PBE+D3(BJ) run on SnO (tin(II) oxide), sheet, +4% uniaxial strain along a shortest lattice vector, other dimensions held finished: ionization potential (IP) = 5.30 eV
PBEsol run on BaSrTi2O6 (P4/mmm), -1% biaxial strain in the (110) plane finished: hole effective mass m_h* harmonically averaged over directions = 1.189 m_0, ΔE vs. the undeformed cell = 3.233 meV/atom, average in-plane stress (tensile positive) = -3.975 GPa
PBEsol run on monoclinic gadolinium sesquioxide (#12) finished: minimum first-shell coordination distance d_min of Gd = 2.215 Å, first-shell Gd bond distance (max.) = 2.723 Å
PBE run on PtV2P2Br2 (C2/m), -1% uniaxial strain along [100] finished: first-shell V bond distance (max.) = 2.373 Å, strain averaged over the two transverse directions = 0.386 %
PBEsol run on InGa2PBi2 (I-4m2) finished: cell length a = 4.320 Å, lattice parameter c = 18.80 Å, density ρ = 6.656 g/cm^3, nearest-neighbor distance averaged over all atoms = 2.617 Å, minimum first-shell coordination distance d_min of P = 2.483 Å, first-shell P bond distance (max.) = 2.483 Å
PBE0@PBE run on tetragonal LaAlO3 (lanthanum aluminium oxide) (#140) finished: calculated band gap E_g = 5.94 eV; vs measured: LaAlO3 (amorphous): band gap 5.6 eV
WC run on cubic KF (potassium fluoride) (#225) (remark: doubtful) finished: hole effective mass m_h* harmonically averaged over directions = 2.729 m_0
PBE run on triclinic calcium cadmium zinc oxide (CaCd2ZnO4) (#1) finished: ΔE_f = -1.56 eV atom⁻¹
PBEsol run on orthorhombic HfGeSi2O8 (#47) finished: V/N = 9.6 Å^3/atom
r2SCAN run on tetragonal Fe3Co2Cu7 intermetallic (#115), at 16 GPa finished: magnetic moment per atom = 1.01 Bohr magnetons per atom
LDA run on trigonal copper zinc tin oxide (Cu2ZnSnO4) (#164) (remark: doubtful) finished: magnetic moment per atom = 0.06 Bohr magnetons per atom
PET-OMat-S (machine-learned potential) run on tetragonal CuAlSiSe4 (#82) finished: lowest zone-center optical phonon frequency (negative if imaginary) = 71.93 cm-1
PW91 run on LuNbSe4, sheet, +1.5% uniaxial strain in its plane, at right angles to a shortest lattice vector finished: E_vac − E_F = 5.76 eV
PET-OMAD-S (machine-learned potential) run on Mg4HfSiO8 (C2/m), +1% uniaxial strain along [010] finished: V/N = 10.7 Å^3/atom
LDA run on monoclinic tantalum vanadium oxide (Ta3VO10) (#6) finished: V/N = 12.9 Å^3/atom
PBE+U run on Li3FeCo2O6 (C2/m) finished: V/N = 8.6 Å^3/atom
r2SCAN run on ZrTi3Si8 (Amm2) finished: cell length a = 7.176 Å, lattice parameter b = 3.574 Å, lattice parameter c = 13.91 Å, density ρ = 4.277 g/cm^3, nearest-neighbor distance averaged over all atoms = 2.503 Å, minimum first-shell coordination distance d_min of Ti = 2.584 Å
PBE run on rhombohedral ordered Sc0.5In0.5N (#166), +1% biaxial strain in the (0001) plane finished: ΔE vs. the undeformed cell = 2.917 meV/atom, average in-plane stress (tensile positive) = 3.959 GPa
AM05 run on tetragonal NiSi3P4 (#121), +0.75% biaxial strain in the (110) plane finished: calculated minimum direct energy gap = 0.428 eV
r2SCAN run on trigonal ordered In0.5Ga0.5P0.5Sb0.5 (#156) finished: calculated band gap E_g = 0.00 eV
PBE run on trigonal NiIn2 intermetallic (#164) finished: ΔE_f = 0.08 eV atom⁻¹
PET-OMat-S (machine-learned potential) run on tetragonal PbSiGe2 (#115) finished: ΔE_f = 0.22 eV atom⁻¹
PBE+U run on LaCo7O12 (Im-3) finished: cell length a = 7.219 Å
PET-OMat-S (machine-learned potential) run on orthorhombic indium aluminum nitride (InAl2N3) (#36) finished: V/N = 12.2 Å^3/atom